According to HSE06, polar o-phase HfO₂ (Pca2_1) doped with Mg on 3.12% of cation sites, with 1.56% of the O sites vacant for charge compensation and a further 1.56% vacant uncompensated (stress-free, one quasi-random Hf31MgO62 cell, single domain, axis 1 the long one and 3 along the polarization as counted from fluorite) (remark: not checked against measurements) has an elastic constant C11 of 359 GPa, an elastic constant C22 of 400 GPa, an elastic constant C33 of 400 GPa, an elastic constant C23 of 128 GPa, an elastic constant C13 of 103 GPa and an elastic constant C12 of 136 GPa.
According to r2SCAN, a defect pair of a N atom occupying an As lattice site and an O atom occupying an As lattice site in zinc-blende gallium(III) arsenide (charge +1, Cs symmetry, local vibrational mode: the 6th highest of 6) (remark: may lie within the host's longitudinal optical band) has a KE(defect O)/KE(mode) of 0.46, a squared amplitude of the normalised mass-weighted eigenvector on a Ga atom 2.02 Å from the defect O, larger of 2 such values of 0.09, a lesser of the fractional contributions to the mode kinetic energy from the 2 Ga neighbours 2.02 Å away from the O of the defect of 0.09, a fraction of the mode's kinetic energy on a Ga atom 2.01 Å from the defect's O atom of 0.07 and an angle between ⟨111⟩ and the displacement of the defect O atom of 0 deg.
At the HISS level, Zn_Si defect near the interface between amorphous SiO₂ and the amorphous InGaZnO₄ beneath it (5.3 Å into the amorphous SiO2 from interface 1, at a site bonded to 4 O) (remark: one site in one model; involves a charge at which the stack's own anions bond to each other; the same calculation in HSE06 missed its lab check) shows a thermodynamic charge-state transition energy (0/-2) measured from the valence band top of amorphous InGaZnO₄ of 3.08 eV.
At the HSE06 ΔSCF on r²SCAN+rVV10 geometries level, an O atom (bonded to C, and to Al of the surface; O-C 1.30 Å, O-surface Al 1.90 Å) of intact adsorbed CoCp(CO)2 on pristine AlN(101̄0) (coverage 1.08 per nm²) (remark: its lab check passed, but had no case like this) shows a binding energy E_b of the oxygen 1s level with respect to the vacuum level of the surface without adsorbates (calibrated to one measured line) of 537.04 eV.
According to rev-vdW-DF2, the band of the rock of CH3 bonded to C (mixed with the rock of CH2 bonded to C and N; N-C stretch of CH2 bonded to C and N; the highest in wavenumber of 7 such; one mode per cell) at the reacting site after the step O-H* + Hf(NEt2)4 → O-Hf(NEt2)3* + HNEt2 on SiO₂(101) (α-cristobalite, 4.9 single silanols/nm²) (1.6 nm² cell) (remark: not checked against measurements; the product may have lower forms) has an infrared intensity per cell for polarization perpendicular to the surface of 1.5 km/mol.
At the RPBE//r²SCAN+rVV10 level, the reaction PH3(g) + Cl* → PH2* + HCl(g) (exchange with a surface group; the two bonds swap partners) at a surface Ge atom on Cl-terminated Ge(111) (1.25 nm² cell) (remark: not checked against measurements; a higher saddle may lie on the way; the saddle covers only a later part of the step; the saddle covers only part of the step) shows an energy barrier of the reverse surface reaction, from adsorbed products of 1.91 eV.
According to r2SCAN, a defect pair of a F atom occupying a C lattice site and a Ti atom occupying a Si lattice site in 4H-carborundum (in its lowest form at each charge) (remark: not checked against measurements) has a trace of the relaxation volume tensor for q = +1, E_F at the VBM of 7.6 Å3, a trace of the relaxation volume tensor for q = +1, E_F at the CBM of 7.9 Å3, a strain derivative of the defect formation energy, dE_f/dε, for biaxial tension in the (001) plane, q = +1, E_F at the VBM of -211 meV/%, a strain derivative of the defect formation energy for uniaxial stress along [100] (tensile strain positive), charge state +1, E_F at the VBM, minimum over defect orientations of -98 meV/% and a max. dE_f/dε over orientations (uniaxial stress ∥ [100], tensile ε > 0, q = +1, E_F = E_VBM) of -58 meV/%.
According to HSE06, a defect pair of a Ta atom occupying a Hf lattice site and an interstitial N atom in monoclinic hafnium dioxide (charge -3, spin 1/2, about C1 symmetry, nucleus: Hf with 7 O at 2.04 to 2.65 Å and 1 N at 2.14 Å, 3.02 Å from the atom with the most spin) (remark: hardly checked against measurements for such a metal; the isotropic part lacks core polarization) has a ¹⁷⁷Hf Fermi contact hyperfine interaction of -12.5 MHz and a dipolar ¹⁷⁷Hf hyperfine coupling constant T (A∥ = a_iso + 2T) of -1.12 MHz.
At the r2SCAN level, Y on V's site in VN (space group P-6m2) (remark: not checked against measurements; a structure wasn't relaxed in its final electronic state) shows an Y impurity formation energy, referenced to bulk Y and bulk V of 3.80 eV.
At the r²SCAN with HSE06 band edges level, an interstitial As atom in LiNbO3-type lithium metatantalate (with the pure elements as reservoirs) (remark: a lower state may be missing; an unsure finite-size correction; the guest may have taken a host atom's site; not checked against measurements) shows a defect formation enthalpy with the Fermi energy at midgap of 1.10 eV and a thermodynamically stable charge state at E_F = E_VBM + E_g/2 of 5 e.
At the harmonic transition-state theory on optB88-vdW//rev-vdW-DF2 level, the elementary step AlCl₃(ads) → AlCl₂(ads) + Cl(ads) on NiAl(110) terminated by both Al and Ni, at a 1-dimethylamino-2-propoxide precoverage of 2.4 nm⁻² (1.64 nm² cell, dmap: 1-dimethylamino-2-propoxide) (remark: the same calculation in rev-vdW-DF2 missed its lab check on clean surfaces' barriers; the layer has a lower arrangement that the search missed; the saddle has no imaginary mode on a rigid slab; the layer rearranges into a higher form than its reference, and a lower one may exist; may be too fast, as any rise to the separated fragments isn't counted) shows a log10 of the forward rate constant in s⁻¹ at 200 °C of 11.8, a log10 of the forward rate constant in s⁻¹ at 300 °C of 11.9 and a log10 of the forward rate constant in s⁻¹ at 400 °C of 12.0.
At the RPBE//r²SCAN+rVV10 level, the reaction HBr(g) → Br(surface) + 1/2 H2(g) on clean (2×2) adatom-reconstructed Si(111) surface, with rest atoms, after uptake of 3.9 Br atoms/nm² (1.53 nm² cell) (remark: r2SCAN+rVV10 missed its lab check on metals) shows a cumulative average reaction energy up to this coverage, starting from zero of -1.51 eV.
At the harmonic transition-state theory on RPBE//rev-vdW-DF2 level, loss of the CH₃C(O)CHC(CH₂)O ligand from adsorbed Rh(CH₃C(O)CHC(CH₂)O)(C₂H₄)₂, giving Rh(C₂H₄)₂* + CH₃C(O)CHC(CH₂)O*, on Rh(100) (remark: the barrier may be too low, as DFT didn't follow the whole path; the saddle is mainly another motion than the bond's breaking) shows a log10 of the forward rate constant in s⁻¹ at 200 °C of 6.8, a log10 of the forward rate constant in s⁻¹ at 300 °C of 7.8, a log10 of the forward rate constant in s⁻¹ at 400 °C of 8.4 and a log10 of the reverse rate constant in s⁻¹ at 300 °C, per site at unit coverages of 3.4.
According to HSE06 ΔSCF, a Si atom (bonded to 1 O at 1.65 Å and 3 N at 1.72 to 1.76 Å; 3.0 Å from the defect's centre; 1.8 Å into the amorphous Si3N4 from the interface) at an N dangling bond (backed by two Si) with Se in place of the N (charge 0; 4.2 Å into the amorphous Si3N4 from the interface) in a stack of SiO2 on Si3N4 (remark: atoms' shifts narrowly missed their lab check; one small model of the interface; the frozen core made Si's shifts 12% too large in test molecules) has a Si 2p core-level shift relative to the same atom in the defect-free structure of 0.02 eV.
According to TASK, Si on Ga's site with added H near the interface of Si3N4 on the polar faces of GaN (5.9 Å into the GaN from interface 1, the Ga face, (0001), of GaN against Si3N4) (remark: one site in one model; a metastable level in HSE06; the passivant doesn't stay bonded at the defect; the same calculation in HSE06 missed its lab check) has a thermodynamic charge transition level ε(+2/+1) referenced to the GaN valence band maximum of 2.48 eV and a thermodynamic charge transition level ε(+1/0) referenced to the GaN valence band maximum of 1.48 eV.
According to LAK ΔSCF on r²SCAN geometries, a Ga atom (with a share of the trapped electrons; neighbours O at 1.89, 1.92 and 2.04 Å; nearest metal Ga at 2.41 Å; 1.59 Å from the defect) at an O vacancy (charge 0; the missing O was bonded to 3 Ga; nearest metals Ga at 1.6 Å, Ga at 2.0 Å, Ga at 2.1 Å, In at 3.3 Å and Ga at 3.4 Å) in a-InGaO (In:Ga = 1:2) (remark: not checked against measurements; a learned potential made the glass; includes a lasting rearrangement of the glass) has a Ga 2p chemical shift in binding energy, referenced to the average of all Ga sites in the defect-free film of -0.35 eV.
According to r²SCAN+rVV10//rev-vdW-DF2, MoOCl₄ on CH₃/Mo(321) at a precoverage of 7.2 CH₃/nm² (1.11 nm² cell) (remark: the same calculation in rev-vdW-DF2 missed its lab check on clean surfaces; the layer rearranges into a higher form than its reference, and a lower one may exist; the search may have missed a lower arrangement of the layer) has an adsorption energy E_ads (negative = bound) of -3.81 eV.
At the ωB97M-V//ωB97X-D3(BJ) level, the gas-phase dissociation PdCl2(tmeda)⁺ → PdCl2 + tmeda⁺ (tmeda: tetramethylethylenediamine) (remark: not checked against measurements) shows an E_diss at 0 K of 2.22 eV.
At the r2SCAN level, a defect pair of an Al atom occupying a Sc lattice site and a Zr atom occupying a Sc lattice site in bixbyite scandium(III) oxide (in its lowest form at each charge) (remark: the supercell may bias an open shell's anisotropy; not checked against measurements) shows a lowest eigenvalue of the elastic dipole tensor in charge state 0 (positive for lattice expansion) of -6.6 eV, a median of the three elastic dipole tensor eigenvalues for the defect with charge 0 (positive when the crystal tends to expand) of -5.8 eV and a largest principal value of the elastic dipole tensor in charge state 0 (positive for lattice expansion) of -4.7 eV.
At the r²SCAN+rVV10//rev-vdW-DF2 level, solid Mn(C10H27Si3)(C9H21Si2) (C10H27Si3 has SMILES C[Si](C)(C)[C-]([Si](C)(C)C)[Si](C)(C)C, C9H21Si2 has SMILES C[Si](C)(C)C=C[CH-][Si](C)(C)C) (molecular crystal, space group P-1, 2 formula units per primitive cell) (remark: the same calculation in rev-vdW-DF2 missed its lab check on differences between like compounds) shows an electronic energy change on sublimation (no vibrational terms) of 138.6 kJ/mol and a latent heat of sublimation at 298 K of 135.6 kJ/mol.
At the r²SCAN ΔSCF on r²SCAN+rVV10 geometries level, a Si atom (in C3H9Si; bonded to 3 C, and to O of the surface) of reacted SiMe3Cl (split into C3H9Si (on O) and Cl (on Al)) on hydroxylated (11̄02) surface of α-Al₂O₃ with OH coverages of 4.1 nm⁻² (terminal) and 4.1 nm⁻² (bridging) (coverage 0.82 per nm²) (remark: not checked against measurements; other products may be lower) shows a Si 2p3/2 binding energy minus that of Si bonded to 3 C and one Cl in Si(CH3)3Cl gas of -0.60 eV, an initial-state Si 2p3/2 chemical shift relative to Si bonded to 3 C and Cl in gaseous chlorotrimethylsilane (SiMe3Cl) of 0.14 eV and a final-state contribution to the Si 2p3/2 core-level shift vs. Si bonded to 3 C and Cl in gas-phase SiMe3Cl of -0.74 eV.
According to DD-RSH-CAM, a Sb atom occupying a C lattice site in Si₂CN₄ (silicon carbodiimide nitride) (space group Aea2) has a closest antimony–nitrogen distance, charge state -3 of 1.92 angstrom and a Sb displacement from the ideal lattice site, charge state -3 of 1.03 angstrom.
According to r²SCAN on HSE06 geometries, an interstitial Au atom in wurtzite gallium(III) nitride (space group P6₃mc) (charge +2, spin 1/2, about Cs symmetry, nucleus: Ga with 4 N at 1.95 to 1.98 Å, 2.75 Å from the atom with the most spin) has a spin density integrated over the atom's Voronoi cell of -0.001 electrons.
According to rev-vdW-DF2, the reaction Co(iPr-amd)2* + H* → Co(iPr-amd)* + HiPr-amd* on Co/Si-terminated CoSi2(110) (HiPr-amd: N,N'-diisopropylacetamidine, iPr-amd: N,N'-diisopropylacetamidinate) (remark: this method missed its lab check; the saddle is only one stage's, and another may be higher; the barrier may be far too high, as the path may not begin at the reactant's lowest pose; DFT didn't follow the whole path) has a reaction barrier referenced to the separately adsorbed reactants of 0.59 eV.
At the r²SCAN (VASP) level, Sn on Au's site at the coherent twin boundary on (111) in Au (space group Fm-3m) (remark: not checked against measurements) shows an E_seg at the site nearest the fault plane, negative for binding of -0.047 eV.
At the HSE06 on r²SCAN geometries level, an O atom (neighbours Ga at 1.84 Å (which has 4 O), Ga at 1.89 Å (4 O), Ga at 1.96 Å (4 O); 1.68 Å from the defect) at an O vacancy holding two H (charge 0; as two H on metals; the missing O was bonded to 3 Ga; nearest metals Ga at 1.7 Å, Ga at 1.9 Å, Ga at 2.0 Å, Ga at 3.2 Å and Zn at 3.2 Å) in amorphous Ga-Zn oxide (Ga:Zn = 5:1) (remark: such values missed their lab check; a learned potential made the glass; includes a lasting rearrangement of the glass) shows a NQCC C_Q for ¹⁷O of 7.35 MHz and an electric-field-gradient (EFG) asymmetry η of 0.40.
According to RPBE on r²SCAN geometries, Sb on Ta's site in amorphous Ta4N5 (mean over sites) (remark: not checked against measurements; a learned potential made the glass; some hops differ from the host atom's; some hops don't start from their lowest state; sites were chosen for an easy hop of the host's atom) has a binding energy with an adjacent tantalum vacancy, positive when binding is favorable of 0.05 eV.
According to optB86b-vdW on r²SCAN geometries, vacancy-mediated migration of Zn in NbB₂ (niobium diboride) (space group P6/mmm) (on Nb's site, paired with a vacancy of Nb) (remark: the same calculation in r2SCAN missed its lab check; an upper bound) has a Q at fixed vacancy concentration of 5.16 eV.
According to binary-encounter-Bethe (BEB) theory on G0W0 levels//ωB97X-D3(BJ), gaseous PdCp(OH) (name: (cyclopentadienyl)(hydroxo)palladium) (remark: not checked against measurements; a ground state's spin is unsure) has an ionization rate constant K_iz for Maxwellian electrons at T_e = 2 eV of 8.7e-16 m³/s, an ionization rate constant K_iz for Maxwellian electrons at T_e = 3 eV of 5.7e-15 m³/s, an ionization rate constant K_iz for Maxwellian electrons at T_e = 5 eV of 3.2e-14 m³/s and an ionization rate constant K_iz for Maxwellian electrons at T_e = 10 eV of 1.5e-13 m³/s.
According to RPBE on rescaled r²SCAN geometries, a free-standing (0001) slab, 1.28 nm thick, of WC (tungsten monocarbide) (space group P6̄m2) (9 atomic layers, both faces W-terminated, with 6.8 O atoms/nm² adsorbed in an ordered layer on the top face, 300 K, current along [11-20]) (remark: not checked against measurements) has a ballistic conductance per width G/W at -0.2 eV relative to the Fermi level of 6.11 G₀/nm, a ballistic conductance per width G/W at -0.1 eV relative to the Fermi level of 6.15 G₀/nm, a ballistic conductance per width G/W at +0.1 eV relative to the Fermi level of 5.39 G₀/nm and a ballistic conductance per width G/W at +0.2 eV relative to the Fermi level of 5.23 G₀/nm.
At the r²SCAN-D4/SMD//B3LYP-D4 level, the reaction HF + Si(OH)₃(Si(SiH₃)₃) → SiF(OH)₃ + SiH(SiH₃)₃ in aqueous solution (undissociated molecules at 1 mol/L in pure water, no explicit solvent) (remark: checked against only a few measurements; the continuum hydrates HF too weakly) shows a free-energy change ΔG from reactants to products at 25 °C of -144.4 kJ/mol.
According to ωB97M-V/SMD//B3LYP-D4, the reaction H₂O + In(OH)₂(NHInF₂(H₂O))(H₂O) → In(OH)₂(NH₂)(H₂O) + InF₂(OH)(H₂O) in water (undissociated molecules at 1 mol/L in pure water, no explicit solvent) (remark: checked against only a few measurements) has a free-energy change ΔG from reactants to products at 25 °C of 11.2 kJ/mol and a reaction electronic energy of 38.4 kJ/mol.